| formula | symmetry | system | functional | remark | result |
|---|---|---|---|---|---|
| amorphous In-Zn mixed oxide with a molar In-to-Zn ratio of 2:1 | - | O atom (neighbours In at 2.11 Å (which has 5 O), In at 2.17 Å (6 O), In at 2.26 Å (5 O), Zn at 2.27 Å (5 O)), non-defective cell, melt-quench realization 5, spectrum broadened by 1 eV, photon energies calibrated using the experimental ZnO peak | r2SCAN with half a core hole | not checked against measurements; a learned potential made the glass | cross section at the 1st of 2 maxima in the O K-edge NEXAFS spectrum 0.98 Mb; σ_abs at O K-edge peak 2 of 2 1.08 Mb |
| Ni/Pd(111) (single adatom, B step, triangular microfacet) | - | - | RPBE | the slab's magnetism may be an artefact | energy change for attachment to the step from the lower terrace, relative to the terrace site -0.624 eV |
| cubic beryllium telluride | #216 | (111) face, stepped cleavage, slab 19.6 Å thick, in-plane lattice vectors of 8.01 and 8.01 Å at 60° to each other | r2SCAN meta-GGA | may depend on the slab's thickness; may be a surface state | smaller of the 2 distinct ionization energies 4.85 eV; highest of the 2 distinct vacuum-referenced ionization energies 5.12 eV |
| α-cristobalite SiO2(101) with 2.4 OSiMe3 and 2.4 OH per nm² | - | recoil ejection of OH from the surface, kick along the outward normal to the group OH as a whole, which has 1 O-Si bond to the surface and whose O lies 4.38 Å below the highest atom, 1.63 nm² cell at 0 K, one trajectory after a recoil of 7.402 eV | r2SCAN molecular dynamics | - | increase in potential energy at t = 6.15 fs 1.83 eV; increase in potential energy at t = 13.6 fs 3.80 eV; increase in potential energy at t = 22.52 fs 5.05 eV; increase in potential energy at t = 34.52 fs 5.64 eV; increase in potential energy at t = 49.52 fs 6.05 eV; increase in potential energy at t = 67.52 fs 6.35 eV |
| thermal ALD of Ir on Ir(100) from Ir(acac)3, then H2O | - | doses: 10 Pa for 2 s then 100 Pa for 10 s, with 5 s purges, acac: acetylacetonate | a mean-field microkinetic model on rev-vdW-DF2 (worse than guessing on published processes) | this model missed its lab check; the model has no sink for the precursor's carbon, so any that stays limits growth; no sign that the precursor is stable; saturation is unsure, as dense layers rebuild the surface; the precursor may go on decomposing, so the real window may end far lower; the film may be impure | maximum deposition temperature within the ALD window, scanned from 50 to 400 °C 400 °C |
| reaction Ti(N(CH3)2)3(Cp)* → Ti(CH3NCH2)(N(CH3)2)2(Cp)* + H* on Si-terminated C54-TiSi2(111) precovered with 8.8 Cl per nm² | - | cell cross-section 1.82 nm^2 | r2SCAN+rVV10//rev-vdW-DF2 | the same calculation in rev-vdW-DF2 missed its lab check on clean surfaces' barriers; the surface itself rearranges; counts from the reactant's rearranged layer; may include a further rebuilding of the surface; any barrier to entering the layer is left out; only an estimate, as no saddle converged | energy of the activated complex relative to the reactant in the gas phase -0.52 eV |
| zinc-blende GaP | F-43m | interstitial P, net spin 1 μB at charge 0 and 0 μB at charge -1 | r2SCAN meta-GGA | such energies were too low in their lab check | vertical emission energy for radiative electron capture at charge state 0 0.58 eV; Franck-Condon photoionization energy for electron release from charge -1 1.11 eV; vertical emission energy for radiative hole capture at charge state -1 0.73 eV; vertical photoionization energy for hole emission from charge state 0 1.27 eV |
| the reaction Si2Cl6* → SiCl2SiCl3* + Cl* on Si-terminated tetragonal MoSi2(112) precovered with 12.1 F per nm² | - | 1.24 nm² cell | RPBE//rev-vdW-DF2 | the surface itself rearranges; the layer rearranges into a higher form than its reference, and a lower one may exist; may include a further rebuilding of the surface | energy of the activated complex relative to the reactant in the gas phase 6.38 eV |